First-principles data

Compound  Space group  Case  Method  Remark  Fermi-contact hyperfine coupling a for silicon-29 [MHz]  Anisotropic ²⁹Si hyperfine constant b (A∥ = a + 2b) [MHz]
diamond cubic silicon  -  Ge–Au complex (Ge_{Si}–Au_{Si}), charge +1, spin 1, about Cs symmetry, nucleus: Si with 4 Si at 2.34 to 2.36 Å, 3.88 Å from the atom with the most spin, mean of 2 alike  DD-PBE0 on HSE06 geometries  the ground state is unsure; the isotropic part lacks core polarization  -4.60  -2.08
4H-silicon carbide  P6_3mc, no. 186  Mg–Ga complex (Mg_{Si}–Ga_{Si}), 4H polytype, charge 0, spin 3/2, on the hexagonal site of Si and the quasi-cubic site of Si, about Cs symmetry, nucleus: Si with 4 C at 1.82 to 1.89 Å, 1.82 Å from the atom with the most spin, mean of 2 alike  DD-PBE0 on HSE06 geometries  the isotropic part lacks core polarization  9.59  -0.42
β-silicon nitride  -  Al–Al complex (Al_{Si}–Al_{Si}), charge -1, spin 1/2, about Cs symmetry, nucleus: Si with 4 N at 1.69 to 1.75 Å, 4.4 Å from the atom with the most spin, mean of 2 alike  PBEsol on HSE06 geometries  the isotropic part lacks core polarization  1.08  -0.12